DFT results

La3RuSn (Pm-3m) by vdW-DF-cx → density of states within about 0.2 eV of the Fermi level 0.582 states/eV per atom
La4GeP2Se (P-1) by PET-OMat-S (machine-learned potential) → transverse speed of sound in a polycrystal 2.488 km/s, elastic Debye temperature 269.4 K
Ru3Cr (Pm-3m) by LAK → density of states within about 0.2 eV of the Fermi level 1.042 states/eV per atom, mean Fermi velocity 4.549 10⁵ m/s
SnGeSeTe (R-3m), R-3m order with 38% unlike pairs by PBEsol → density of states within about 0.4 eV of the Fermi level 0.107 states/eV per atom, energy relative to the R-3m order with 25% unlike pairs -0.065 meV/atom